Calculated properties

Task: estimate the LAK result for the point defect In_{Si} (site 1 of 2) in HfSnSi2O8 (I-4m2) (sublattice concentration 1/6).
Answer: computed largest spacing between adjacent energy levels near the Fermi level 3.404 eV and computed HOMO-LUMO energy gap ΔE_HL 0.000 eV